gas-phase reaction Al(iPr)3 + H2O → Al(iPr)2(OH) + C3H8 by transition-state theory on CCSD(T)//PBE0-D3(BJ) (remark: not checked against measurements; the reactants first form a complex; the barrier from the reactants' complex may be much higher) → log10(k_obs/s⁻¹) under pseudo-first-order conditions, 100 Pa co-reactant, 200 °C 3.2, log10(k_obs/s⁻¹) under pseudo-first-order conditions, 100 Pa co-reactant, 300 °C 2.9, log10(k_obs/s⁻¹) under pseudo-first-order conditions, 100 Pa co-reactant, 400 °C 2.8
single-silanol-terminated (101) surface of α-cristobalite SiO2 with a hydroxyl density of 4.9 nm⁻², etch step (*O)3Sn(OH) + HF(g) + H2O(g) → (*O)3SnF + H2O(g) + H2O(g) (HF replacing OH, with H2O as the proton's relay; Sn in place of the reacting Si atom), 1.63 nm² surface cell by HSE06-D3(BJ)//r²SCAN+rVV10 → computed electronic band gap of the thin slab prior to the step, with surface states included 6.24 eV, highest occupied level of the slab relative to the vacuum level before reaction -9.16 eV, position of the slab's lowest empty level prior to reaction, with the vacuum level set to zero -2.92 eV, computed post-step slab gap (thin slab, incl. surface states, free of gaseous products) 6.22 eV, highest occupied energy level of the slab relative to vacuum after the reaction step and removal of any gaseous product -9.18 eV, vacuum-aligned lowest unoccupied level of the product slab, free of gaseous products -2.96 eV
bare W(110), reaction Hf(NEtMe)4 → C12H31HfN4* + H* (by C-H scission; Hf(NEtMe)4 = tetrakis(ethylmethylamido)hafnium) at a full inhibitor layer of ethanol (bound by EtOH → C2H5O* + ½ H2; 6.7 per nm²), 1.48 nm² cell by r²SCAN+rVV10 (remark: not checked against measurements; an unconfirmed saddle; the inhibitors move aside, over an unknown barrier) → transition-state energy relative to the separated reactants 1.81 eV, ΔE‡ (from the adsorbed state) 2.63 eV, shift of the transition-state energy by the inhibitor, inhibited less uninhibited surface, each at its best site 5.22 eV
Cu(100) with 3.9 I per nm² on its terrace, etch step *CuI + *I → CuI2(g) (the Cu is an adatom, and takes I from the terrace), 1.01 nm² cell by rev-vdW-DF2//r²SCAN+rVV10 (remark: not checked against measurements; its electronic state is in doubt; the open-shell product is less sure) → energy change of reaction through to fully separated products 3.24 eV, desorption energy of the product molecule 3.26 eV, ΔE_des of the volatile product from its most stable adsorbed configuration located 3.56 eV
zinc-blende GaAs, nitrogen replacing arsenic adjacent to a gallium vacancy defect, charge -2, spin 1/2, about C1 symmetry, nucleus: As with 3 Ga at 2.43 to 2.47 Å, 3.52 Å from the atom with the most spin by HSE06 (remark: the isotropic part lacks core polarization; in a test radical the isotropic part was over 25% off the all-electron value) → arsenic-75 hyperfine tensor eigenvalue with the smallest absolute value 309 MHz, intermediate-magnitude principal value of the ⁷⁵As hyperfine tensor 314 MHz, largest-magnitude principal value of the ⁷⁵As hyperfine tensor 543 MHz
conversion of Ti(CH3)Cl3* + H* to TiCl3* + CH4* on the Si termination of C49-TiSi2(021) (cell axes a < c < b) by rev-vdW-DF2 (remark: this method missed its lab check; a lower minimum lies just before the saddle; DFT didn't follow the whole path) → E_act vs. separately adsorbed reactants 0.21 eV
the hcp Ru(0001) / about 15 Å of melt-quenched TaN / hcp Ru(0001) junction, the lowest in energy of 3 small samples, listed from the bottom up, close-packed rows parallel by r2SCAN (remark: a learned potential made the glass) → Bader charge per area on the lower Ru (positive = electron loss) -0.3 e/nm², net Bader charge per unit area of the TaN 4.7 e/nm², areal Bader charge density of the top Ru -4.5 e/nm²
dissociation of SnOBr2⁻ into SnOBr⁻ and Br in the gas phase by ωB97M-V//ωB97X-D3(BJ) (remark: not checked against measurements) → D(0 K) 2.01 eV
ZrO2:Y (6.25 cat%) in the monoclinic P21/c phase with compensating V_O on 1.56% of sites, Zr30Y2O63 SQS supercell, one configuration, matched to the polar phase's (001) plane at -3% biaxial strain, own lowest-energy orientation by LDA (remark: not checked against measurements) → energy relative to the polar o-phase (Pca2_1) film -8.0 meV per formula unit
amorphous GaZnO_x (Ga/Zn = 1/2), Zn atom (neighbours O at 1.93, 1.96, 2.03 and 2.17 Å; nearest metal Zn at 3.02 Å; 4.6 Å from the defect) at an O vacancy (charge +1; the missing O was bonded to 4 Zn; nearest metals Zn at 1.8 Å, Zn at 2.0 Å, Zn at 2.1 Å, Ga at 2.9 Å and Zn at 3.0 Å) by HSE06 on r²SCAN geometries (remark: a learned potential made the glass; this form is never the stable one in HSE06) → l = 0 component of the spin population in the atom's PAW augmentation sphere 0.003 electrons, α minus β p-electron population in the atom's PAW sphere 0.002 electrons, d spin density integrated over the atom's PAW sphere 0.001 electrons
gas-phase dissociative ionization e⁻ + GaH3(NMe3) → GaH3⁺ (as loosely held pieces) + NMe3 + 2 e⁻ by ωB97M-V//ωB97X-D3(BJ) (remark: not checked against measurements) → thermochemical onset at 0 K 11.30 eV
gas-phase reaction Ir(MeCp)(C2H4)2 + H2 → IrH(C2H4)2 + MeCpH by r²SCAN-D4//PBE0-D3(BJ) (remark: not checked against measurements) → ΔH_298K for the reaction 177.8 kJ/mol
tetragonal (P42/nmc) ZrO2 co-doped with Y on 12.5% and Ti on 6.25% of the cation sites, with compensating vacancies on 3.12% of the O sites, zero external stress, random alloy modelled by one Zr26Y4Ti2O62 SQS by r²SCAN+rVV10 → cell volume per cation 33.62 Å^3
gas-phase dissociation AlMe(OMe)2 → Al(OMe)2 + CH3 by ωB97M-V//ωB97X-D3(BJ) (remark: not checked against measurements) → 0 K bond dissociation energy 3.72 eV
Ge(001)-(2×1):H surface, apart from the reacting sites, reaction B2H6(g) → BH3* + BH3(g) (dissociative adsorption; one BH3 stays on the Ge atom) at the two atoms of one dimer (bare Ge and bare Si), 2.56 nm² surface cell by r²SCAN+rVV10 → zero-point correction to E_ads before reaction 0.02 eV, ΔZPE of reaction (separated reactants → separated products) -0.19 eV
a-InGaZnO (In:Ga:Zn = 4:1:1), In atom (bonded to 6 O; 3.80 Å from the defect) at an O vacancy (charge 0; the missing O was bonded to 2 In and 2 Ga; nearest metals Ga at 1.5 Å, Ga at 1.7 Å, In at 2.3 Å, In at 2.4 Å and Ga at 3.4 Å) by LAK on r²SCAN geometries (remark: such values missed their lab check, which had only other elements; a learned potential made the glass; the structure isn't a minimum in HSE06) → QCC C_Q for In-115 -205 MHz
clean surface of InGaZnO4 in the amorphous phase, C atom (bonded to 2 H and 2 C) of intact adsorbed (3-dimethylaminopropyl)dimethylindium, adsorbate coverage of 0.86 per nm² by r²SCAN on r²SCAN+rVV10 geometries (remark: one small patch, and a learned potential made the glass; partly dissociated, with a bond stretched by over 18%; at best metastable, as a reacted form is lower) → Bader charge on C in the ground state 0.05 e, q_Bader(C) with the core hole (hole charge included) -1.07 e, Bader electrons gained by the adsorbate upon core-hole creation (overestimates the charge transfer) 0.18
the aqueous reaction SiF3(OSi(OSiH3)3) + H3PO4 → SiF3(OP(O)(OH)2) + Si(OH)(OSiH3)3, undissociated molecules at 1 mol/L in pure water, no explicit solvent by r²SCAN-D4/SMD//B3LYP-D4 (remark: checked against only a few measurements) → ΔG of reaction (25 °C) 20.1 kJ/mol
Mo(110) (clean surface), ordered monolayer of the phosphonic acid C8H19O3P (R-PO(OH)2 → RPO3* + H2, R = octyl), 1-molecule cell, 3.58 molecules/nm² by rev-vdW-DF2 (remark: this kind of calculation missed its lab check; such changes were mostly too negative) → Φ_coated − Φ_uncoated -1.86 eV
rock-salt ZrN (Fm-3m), interstitial F, in the lowest form on its migration path by r2SCAN (remark: not checked against measurements) → elastic dipole P, with P_ij = P δ_ij (positive for expansion of the host) 18.3 eV
the gas-phase dissociation SnFBr3 → SnFBr2 + Br by CCSD(T)//ωB97X-D3(BJ) (remark: not checked against measurements) → 0 K bond dissociation energy 3.02 eV
zircon-type HfSiO4, phosphorus in an interstitial position, at the global minimum of its migration energy profile by HSE06 (remark: not checked against measurements) → defect relaxation volume in charge state -1 at E_F = E_VBM 15.3 Å^3, relaxation volume for q = -1, E_F at the CBM 11.3 Å^3
polar dissociation of an isolated CClBr2I molecule to CClBrI⁺ and Br⁻ by electron impact by CCSD(T)//ωB97X-D3(BJ) (remark: not checked against measurements) → thermochemical onset at 0 K 6.71 eV
monoclinic (P21/c) ZrO2 with Y on 12.5% of the cation sites and compensating vacancies on 3.12% of the O sites, with the dopants filling adjacent cation planes in turn, normal to the polar phase's b axis, stress-free, Zr28Y4O62 cell by HSE06 → mean static dielectric constant at fixed strain 19.0, ⟨ε_∞⟩ 4.36, smallest principal static relative permittivity, strain-clamped 16.6, intermediate principal value of the clamped static dielectric tensor 19.9, largest principal static ε_r at constant strain 20.4
the aqueous cleavage of the Si-H bond of SiH2F-H by water, 3 further explicit waters, in pure water, associative path by r²SCAN-D4/SMD//B3LYP-D4 (remark: this method missed its lab check; the change with temperature is unreliable) → log10 of the reaction rate per bond in 1/s from the Eyring equation for pure water at 80 °C 4.0, log10 of the reaction rate per bond in 1/s from the Eyring equation for pure water at 160 °C 4.3
neutral Sr atom interacting with a neutral Mo atom in vacuum, lowest potential curve found, separated-atom asymptote set to zero by scalar-relativistic LDA (remark: not checked against measurements) → interaction energy ΔE_int at 1.4 Å 32.46 eV, interaction energy ΔE_int at 1.5 Å 20.11 eV, interaction energy ΔE_int at 1.6 Å 12.10 eV, interaction energy ΔE_int at 1.8 Å 3.830 eV, interaction energy ΔE_int at 2 Å 1.004 eV, interaction energy ΔE_int at 2.2 Å 0.116 eV
polar dissociation of an isolated ReOF5 molecule to ReOF4⁺ and F⁻ by electron impact by r²SCAN-D4//ωB97X-D3(BJ) (remark: not checked against measurements) → thermochemical onset at 0 K 10.03 eV
lone aluminum atom adsorbed on the (210) plane of its own fcc crystal (Al), without surface reconstruction by r²SCAN + transition-state theory with r²SCAN vibrations (remark: this method missed its lab check; this ideal face wouldn't be stable in equilibrium) → log10 D_defect (cm²/s) at 300 °C, ∥ [001] -7.3
wurtzite GaN with Gd on 16.7% of the cation sites, (0001) film at 0% biaxial strain, one quasi-random Ga40Gd8N48 cell, single domain by r2SCAN (remark: the same calculation in r2SCAN+rVV10 missed its lab check) → effective thin-film piezoelectric coefficient d33,f (substrate-clamped, along the surface normal) 3.97 pm/V
Sc solute at the (11-21)[1-100] symmetrical tilt grain boundary in hcp Ru, one solute per 0.84 nm² of boundary area by r2SCAN (remark: this method missed its lab check) → energy change on moving the solute from a substitutional site in bulk Ru to the most stable segregation site -0.58 eV
cubic MgCu4In (F-43m), r²SCAN geometry by PBEsol → ρ₀λ product (constant mean free path approximation) 8.62 ×10⁻¹⁶ Ω m²
amorphous InZnO_x (In/Zn = 1/3), O atom (neighbours Zn at 1.93 Å (which has 4 O), Zn at 2.03 Å (4 O), Zn at 2.11 Å (4 O), In at 2.15 Å (5 O); 2.37 Å from the defect) at an O vacancy holding one H (charge -1; as H on metal; the missing O was bonded to 1 In and 3 Zn; nearest metals Zn at 1.5 Å, Zn at 2.0 Å, Zn at 2.1 Å, In at 2.1 Å and In at 3.5 Å) by LAK on r²SCAN geometries (remark: such values missed their lab check; a learned potential made the glass; it may ionize in a larger cell; metals trap two of the electrons, and in HSE06 such forms are almost never as stable as charge +1; the sign means little, as η is near 1) → ¹⁷O quadrupole coupling constant (C_Q) 2.72 MHz, EFG asymmetry parameter η 0.86